Q: What does DFT-PBEsol give for Sc6GaB2Al3N12 (P31m) (remark: doubtful: the cell and its end members may not have kept one structure)?
A: The formation energy referenced to the P3m1 phases of Sc2GaAlN4 and Sc2BAlN4 is -18.48 meV/atom.